Simulation summary

an interstitial N atom at the (210) boundary of a Σ5 [001] symmetric tilt bicrystal of CsCl-type NiAl (5.45 solute atoms per nm²) was studied in PBEsol + Landauer transport (remark: the same calculation in r2SCAN missed its lab check on pure metals' clean boundaries; the solute changed the boundary's structure; may not be converged), where its ΔRA relative to the clean boundary equals 0.921 fΩ m², its Sharvin-corrected specific resistance equals 1.70 fΩ m², its mean electron reflectance equals 63.5 % and its G/A (Landauer) equals 0.3729 ×10¹⁵ S/m².

A C atom (in CH3; bonded to 3 H, and to Al of the surface) of reacted SiMe4 (split into C3H9Si (on Al and N) and CH3 (on Al)) on bare (101̄0) face of AlN (coverage 1.08 per nm²) was studied in PBEsol ΔSCF on r2SCAN+rVV10 geometries (remark: its lab check passed, but had no case like this; other products may be lower), where its carbon 1s ionisation energy referred to the adsorbate-free surface's vacuum level after calibration against a single measured line equals 287.94 eV.

F on the O site of o-Hf₀.₅Zr₀.₅O₂ sandwiched between TiN(111) electrodes having 5.6 more O per nm² (2.0 Å from the electrode's outer plane at interface 1, at a site bonded to 2 Hf + 3 Ti, 6.3×10¹³ per cm²) was studied in PBEsol (remark: one site in one model; the defect moves or rebonds away from this site), where its change in the electrode's Bader electron count caused by the defect equals 0.35 and its Bader charge of the F atom equals -0.83 e.

Within optB88-vdW//rev-vdW-DF2, SiFI_ad → SiF_ad + I_ad on IrSi (011) (Si-terminated, axes b < a < c) (remark: the same calculation in rev-vdW-DF2 missed its lab check; the saddle has no imaginary mode on a rigid slab) is found to have a barrier height from the adsorbed reactant to the transition state of 0.51 eV.

A Zn atom (bonded to 4 O; 3.88 Å from the defect) at interstitial H (charge +1; as a hydroxyl; nearest metals Zn at 2.4 Å, In at 2.6 Å, In at 2.7 Å, Zn at 2.9 Å and Zn at 3.0 Å) in amorphous InGaZnO4 (cooled at 3 K/ps) was studied in HSE06 on r2SCAN geometries (remark: such values missed their lab check; a learned potential made the glass), where its ⁶⁷Zn quadrupolar coupling constant C_Q equals 34.9 MHz.

The point defect Vac_{N} in Si₂N₂O (disilicon dinitride oxide) [Cmc2₁, #36] (charge 0, spin 1/2, about C1 symmetry, nucleus: O with 2 Si at 1.62 to 1.63 Å, 1.62 Å from the atom with the most spin) was studied in HSE06 (remark: a lower, rearranged state exists; the state is in doubt), where its smallest-magnitude principal value of the ¹⁷O hyperfine tensor equals -34.4 MHz, its ¹⁷O HFC principal value A_ii (second largest in magnitude) equals -35.6 MHz, its ¹⁷O HFC principal value A_ii (greatest in magnitude) equals -65.8 MHz and its core-polarisation term of the isotropic ¹⁷O HFCC equals 7.47 MHz.

a substitutional fluorine impurity (F_O) in an amorphous oxide of In and Ga in the atomic ratio 3:1 (at an O site originally bonded to In at 2.15 Å, In at 2.16 Å, In at 2.17 Å, In at 2.21 Å) was studied in HSE06 (relaxed in HSE06) (remark: a learned potential made the glass; not checked against measurements; one site in one model), where its reaction energy E_r for occupying the vacant O site from ½F₂ (charge state going from 0 to +1, electron chemical potential at the CBM, negative if downhill) equals -4.59 eV.

famatinite-type Cu₃SbSe₄ (r2SCAN structure) was studied in r2SCAN + Boltzmann transport with a constant mean free path (remark: this method missed its lab check), where its apparent carrier density 1/(e·abs(⟨R_H⟩)) at 295 K equals 0.490 ×10²² cm⁻³ and its μ_H/λ at 295 K (mean free path λ in nm) equals 2.43 cm2/V·s.

Within ωB97M-V/SMD//B3LYP-D4, aqueous Si–N hydrolysis of the Si(OH)₃-NHSi(OH)₃ cluster model of SiN_x with water as the attacking species (3 further explicit waters, in pure water, associative path) (remark: this method missed its lab check; ωB97M-V's Si-N barriers are far below those from measured etch rates) is found to have a ΔG‡ at 25 °C (maximum rise in G from the reactants or any prior minimum) of 74.2 kJ/mol and a log₁₀(k_TST/s⁻¹) per bond (pure H₂O, 25 °C) of -0.2.

Pt solute in ZrN (zirconium nitride) [Fm3̄m, #225] (rich limits set by the pure elements or spontaneous vacancies, ignoring other compounds) was studied in PBEsol on r2SCAN geometries (remark: the same calculation in r2SCAN missed its lab check), where its Zr-rich equilibrium activation enthalpy of diffusion via V_N, with its most stable site as the zero of energy equals 3.52 eV and its activation energy for N-vacancy-mediated diffusion at equilibrium under N-rich conditions, referenced to the most stable site equals 9.66 eV.

an undercoordinated Si atom with a dangling bond and bonds to one O and two Si near the dielectric-semiconductor interface in model 2 of the HfO₂/SiO₂/Si(001) stack (0.6 Å into the Si from interface 1, the upper (001) face of Si against SiO2) was studied in TASK (remark: one site in one model; shallow levels aren't counted), where its equilibrium trap charge state with E_F at E_v of Si equals 0.00 e and its stable charge q with the Fermi energy at the bottom of the Si conduction band equals -1 e.

Within PBEsol on r2SCAN+rVV10 geometries, a shorted capacitor of wurtzite Al0.67Sc0.33N (0001) between Al-ended CoAl(001) electrodes (8 cation planes thick, ordered alloy with zigzag chains of the rarer cation, CsCl-type CoAl strained to fit the film, abrupt single-domain model) (remark: not checked against measurements; sensitive to spin) is found to have an E_⊥ in the film (normal to the film plane, negative if opposing P) of 4.6 MV/cm.

Within r2SCAN + spin-orbit coupling + Boltzmann transport with a constant mean free path, Ca₂Pd₃Ge [R3̄m, #166] (r2SCAN structure) (remark: the same calculation in r2SCAN missed its lab check) is found to have an apparent carrier density 1/(e·abs(⟨R_H⟩)) at 295 K of 2.23 ×10²² cm⁻³ and a μ_H/λ at 295 K (mean free path λ in nm) of 1.35 cm2/V·s.

The reaction Si-CH3 + HCl → Si-Cl + CH4 of one molecule with one Si-CH3 bond in organosilicate glass (SiCOH) with one methyl group to each Si (modelled as Si22C22O33H66) (at one 1.84 Å bond picked for a low transition state, with the attacked Si bonded to 3 O and 1 C, and the leaving C to 3 H and 1 Si at angles of 111°, 111° and 112° to the bond) was studied in r2SCAN+rVV10 (remark: not checked against measurements; the glass is a bond-switching model), where its insertion energy of the intact molecule from the gas phase to a site beside the bond in the empty glass equals -0.49 eV.

the gas-phase ion-pair formation e⁻ + Zn(tBu)2 → Zn(tBu)⁻ + tBu⁺ + e⁻ was studied in r2SCAN-D4//ωB97X-D3(BJ) (remark: not checked against measurements), where its thermochemical onset at 0 K equals 8.08 eV.

Within DLPNO-CCSD(T)/CBS//B3LYP-D4 plus ωB97M-V/SMD solvation, F⁻ attack on a Si(OH)₃-OSiH₃ cluster representing SiO₂ with Si–O bond rupture in aqueous medium (2 further explicit waters, etchant at 1 mol/L, associative path) (remark: this method missed its lab check) is found to have a complexation free energy at 25 °C (reactant complex minus separated reactants) of -1.4 kJ/mol, a free energy of the Si–F bond-forming transition state TS1 relative to the isolated reactants at 25 °C of 23.5 kJ/mol, a free energy ΔG of the reaction intermediate referenced to infinitely separated reactants (adduct, 25 °C) of 7.1 kJ/mol, a free energy of the second transition state (Si–O bond breaking) relative to the isolated reactants at 25 °C of 41.6 kJ/mol and a free energy of the product complex with respect to the isolated reactants at 25 °C of 13.5 kJ/mol.

the gas-phase reaction Cu(hfac)2(OMe2) → Cu(hfac)2 + Me2O (hfac: hexafluoroacetylacetonato) was studied in PBE0-D3(BJ) (remark: this method missed its lab check), where its enthalpy of bond dissociation at 298 K equals 48.2 kJ/mol and its molar reaction entropy Δ_rS_m at 298 K and 1 bar equals 144 J/(mol K).

gas-phase MnO homolysis to Mn and O was studied in CCSD(T)//ωB97X-D3(BJ) (remark: not checked against measurements; some of this molecule's thresholds have a large triples correction), where its bond dissociation energy (BDE) at 0 K equals 3.70 eV.

Within r2SCAN+rVV10, the reaction SiH2Cl2(g) → SiHCl2* + H* (dissociative adsorption) at the two atoms of one dimer (bare Ge and bare Ge) on clean Si(001) (2×1) with two atomic layers of Ge on top (2.36 nm² cell) (remark: this method missed its lab check on barriers) is found to have an activation barrier relative to the adsorbed state of 0.61 eV, a transition-state energy relative to the separated reactants of 0.14 eV, a barrier for the reverse reaction of 1.82 eV and a max(E_j − E_i) over all states i and later states j of the reaction path of 0.61 eV.

Within RPBE//r2SCAN+rVV10, the etch step (*O)3SiCl + HF(g) + H2O(g) → (*O)3SiF + HCl(g) + H2O(g) (HF replacing Cl, with H2O as the proton's relay) on α-cristobalite SiO₂(101) with a surface chlorine density of 4.9 nm⁻² (1.63 nm² cell) (remark: not checked against measurements) is found to have a simultaneous adsorption energy of both reactant molecules (below zero when bound) of -0.09 eV, a ΔE_rxn with reactants and products at infinite separation of -0.58 eV, a reaction energy before product desorption (relative to isolated reactants) of -0.51 eV and an energy to remove the two co-adsorbed product molecules to the gas phase of -0.07 eV.

Within r2SCAN+rVV10//rev-vdW-DF2, the reaction cyclo[C(CHCH2)CHCHCHCHCH]* + O* → cyclo[C(CHCH)CHCHCHCHCH]* + OH* on Ru(0001) (remark: the same calculation in rev-vdW-DF2 missed its lab check) is found to have an E_TS − E_IS, with the reactants adsorbed separately as the initial state of 1.67 eV.

Within r2SCAN, an O atom (bonded to 1 In and 2 Ga; 3.63 Å from the defect) at interstitial H (charge -1; as H on metal; nearest metals Ga at 1.8 Å, Zn at 1.9 Å, In at 2.0 Å, Ga at 3.3 Å and Zn at 3.7 Å) in amorphous In-Ga-Zn oxide (In:Ga:Zn = 2:2:1) (remark: such values missed their lab check; a learned potential made the glass; usually not the lowest form at this charge) is found to have a C_Q (e²qQ/h) of ¹⁷O of 3.79 MHz and an asymmetry parameter of the nuclear quadrupole interaction of 0.55.

Within RPBE on rescaled PBEsol geometries, a (021) slab of NiSi₂ (nickel disilicide) (fluorite structure, unreconstructed, terrace ending in a whole Si-Ni-Si layer, vicinal to (111), lowest-energy edge termination in PBEsol at midway chemical potentials, whose least coordinated atom is Si with 6 neighbours, with 1 more Si atom per period than the crystal and its terraces would have) (remark: not checked against measurements) is found to have a surface energy per unit area (chemical potentials midway between the pure elements' limits) of 1.18 J/m^2.

Within r2SCAN, a Zn atom (neighbours O at 1.91, 1.99, 2.04 and 2.18 Å; H at 1.73 Å; nearest metal Zn at 2.84 Å; 1.73 Å from the defect) at interstitial H (charge 0; as H on metal; nearest metals Zn at 1.7 Å, Zn at 1.8 Å, Zn at 2.9 Å, Zn at 3.2 Å and Zn at 3.2 Å) in amorphous ternary oxide containing indium and zinc in a mole ratio of 1 to 5 (remark: a learned potential made the glass; this form is never the stable one in HSE06) is found to have an integrated s spin density within the atom's PAW sphere of -0.005 electrons, an on-site p spin magnetisation within the PAW radius of -0.006 electrons and a d contribution to the atomic spin moment inside the PAW sphere of 0.074 electrons.

Within r2SCAN+rVV10, tricarbonyl(trimethylenemethane)ruthenium adsorbed on a full inhibitor layer of acetylacetone (enol) (bound by Hacac + OH* → C5H7O2* + H2O; 3.1 per nm²), less one molecule per cell, on amorphous Ta₂O₅ surface bearing 4.7 OH groups per nm² (1.27 nm² cell) (remark: not checked against measurements; one patch of a glass that a learned potential made; the slab has a lower form) is found to have a molecular adsorption energy (negative if bound) of -0.87 eV.

An O atom (bonded to 3 Ga; 2.89 Å from the defect) at an O vacancy (charge 0; the missing O was bonded to 1 In, 1 Ga and 2 Zn; nearest metals Ga at 1.5 Å, Zn at 1.5 Å, Zn at 2.3 Å, In at 2.7 Å and Ga at 3.4 Å) in non-crystalline In–Ga–Zn oxide with [In]:[Ga]:[Zn] = 1:3:2 was studied in LAK on r2SCAN geometries (remark: such values missed their lab check; a learned potential made the glass), where its C_Q (e²qQ/h) of ¹⁷O equals 5.70 MHz.

the reaction 0.04255 W(s) + WO2Cl2(g) → 0.03191 W17O47(s) + 1/2 WOCl4(g) was studied in optB88-vdW//rev-vdW-DF2 (remark: this method missed its lab check, putting depositions too far uphill), where its reaction energy (electronic) equals -0.98 eV, its Gibbs free energy change at 200 °C for gaseous reactants and products each at 1 bar equals -0.41 eV, its Gibbs free energy change at 300 °C for gaseous reactants and products each at 1 bar equals -0.30 eV and its Gibbs free energy change at 400 °C for gaseous reactants and products each at 1 bar equals -0.19 eV.

Within RPBE//rev-vdW-DF2, CH₂ adsorbed on the Si/Ti-terminated Ti₅Si₃(0001) surface (remark: the same calculation in rev-vdW-DF2 missed its lab check; its magnetic state may differ from rev-vdW-DF2's; the program warned about an electronic state) is found to have a formation energy with CH₄(g) and H₂(g) as reference states of 0.59 eV.

A C atom (bonded to 3 H and Ga) of intact adsorbed GaMe on clean Cu(111) surface (coverage 1.14 per nm²) was studied in RPBE ΔSCF on r2SCAN+rVV10 geometries (remark: not checked against measurements; the hole is probably overscreened in this small cell), where its core-level C 1s binding-energy shift (relative to C bonded to 3 H and Ga in gaseous GaMe, after adding the adsorbate-free surface's work function) equals -0.68 eV.

Within r2SCAN, Vac_{N}-mediated F_{N} diffusion in theta-tantalum nitride [P6̄m2, #187] (path: the lowest for long-range travel within one plane) (remark: a rival form or path lies close; a doubtful electronic state; not checked against measurements) is found to have a migration volume (positive if pressure raises the barrier) of 2.9 Å^3, a strain derivative of the migration barrier for biaxial strain in the (001) plane (tensile positive) of -46 meV/%, a minimum strain derivative of the migration barrier over orientations, uniaxial stress along [100] (tensile strain positive) of -41 meV/% and a highest change in migration barrier per unit tensile strain over all orientations, uniaxial stress along [100] of 33 meV/%.

An O atom (bonded to 1 In and 3 Zn at 1.96 to 2.24 Å) in non-crystalline In–Ga–Zn oxide with [In]:[Ga]:[Zn] = 5:1:3 (defect-free, quenched sample 3) was studied in r2SCAN (remark: such values missed their lab check; a learned potential made the glass), where its C_Q (e²qQ/h) of ¹⁷O equals 3.29 MHz and its asymmetry parameter of the nuclear quadrupole interaction equals 0.15.

An O atom (bonded to 2 In and 1 Ga at 1.86 to 2.10 Å) in amorphous In-Ga-Zn oxide (In:Ga:Zn = 4:1:1) (defect-free, quenched sample 3) was studied in LAK on r2SCAN geometries (remark: such values missed their lab check; a learned potential made the glass), where its C_Q (e²qQ/h) of ¹⁷O equals 4.18 MHz.